Computed values

compound, system, method, remark, result
a vacancy of O at the 180° domain wall on (010) in polar orthorhombic (Pca21) HfO2, "with the tetragonal pattern reversed and the polar layers in register, which is locally Pbca, at +1% biaxial strain across the polar axis, charge +2, defect at (0.25, 0.75, 0.25) of the non-polar parent's cell, 3-fold O site, one defect per 53 Å² of wall, wall moving with oxygen crossing the cation plane", LDA on r²SCAN+rVV10 geometries, "not checked against measurements; uncorrected for its images' field, which can attract the wall", "E_b (wall step through the defect, easier direction) 1.010 eV; barrier to the wall stepping through the defect in the less favourable direction 1.111 eV; maximum cumulative energy rise as the domain wall passes the defect, easier direction 1.143 eV; largest overall uphill energy for the domain wall to get past the defect, harder of the two directions 1.143 eV"
Zr-doped 180° (110) domain wall (Zr on the Hf site) in the polar orthorhombic Pca2_1 phase of HfO2, "tetragonal sense reversed at the wall, polar layers in step, q = 0, defect at (0, 0, 0) of the non-polar parent cell, 73 Å²/defect of wall, moving wall with O passing the cation plane", HSE06 on r²SCAN+rVV10 geometries, not checked against measurements; depends on the cell's width, "E_b (wall step through the defect, easier direction) 0.290 eV; barrier to the wall stepping through the defect in the less favourable direction 0.295 eV; maximum cumulative energy rise as the domain wall passes the defect, easier direction 0.310 eV; largest overall uphill energy for the domain wall to get past the defect, harder of the two directions 0.312 eV; domain-wall propagation barrier in the absence of the defect, at equal wall area 0.308 eV"
Cd on the Al site at the 180° domain boundary on the (11-20) plane in wurtzite AlN, "armchair domain wall, defect charge -1, wall area per defect 107 Å², moving as a flat plane", r²SCAN on r²SCAN+rVV10 geometries, "not checked against measurements; uncorrected for its images' field, which can attract the wall", "E_b (wall step through the defect, easier direction) 1.994 eV; barrier to the wall stepping through the defect in the less favourable direction 1.994 eV; maximum cumulative energy rise as the domain wall passes the defect, easier direction 2.306 eV; largest overall uphill energy for the domain wall to get past the defect, harder of the two directions 2.306 eV"